Ti-Si-O glass (cation ratio Ti:Si = 81:19) by DFT-r2SCAN (remark: a learned potential made the glass) → low-frequency dielectric constant 20.6
amorphous As33Sb28Se23S16 by DFT-r2SCAN (remark: a learned potential made the glass) → low-frequency dielectric constant 18.9
Se-As-Ge glass (26 at.% As and 20 at.% Ge, balance Se) by DFT-r2SCAN (remark: a learned potential made the glass) → low-frequency dielectric constant 10.0
Se-Si-Ag glass (25 at.% Si and 5 at.% Ag, balance Se) by DFT-r2SCAN (remark: a learned potential made the glass) → low-frequency dielectric constant 8.18
tin silicon tungsten oxide glass (Si/(Sn+Si+W) = 0.19, W/(Sn+Si+W) = 0.13) by DFT-r2SCAN (remark: a learned potential made the glass) → low-frequency dielectric constant 11.7
Se-Si-Te-Ge glass (21 at.% Si, 10 at.% Te and 5 at.% Ge, balance Se) by DFT-r2SCAN (remark: a learned potential made the glass) → low-frequency dielectric constant 7.25
amorphous In75Zn13Ge12 oxide by DFT-r2SCAN (remark: a learned potential made the glass) → low-frequency dielectric constant 14.7
indium tin aluminum oxide glass (Sn/(In+Sn+Al) = 0.23, Al/(In+Sn+Al) = 0.11) by DFT-r2SCAN (remark: a learned potential made the glass) → low-frequency dielectric constant 14.8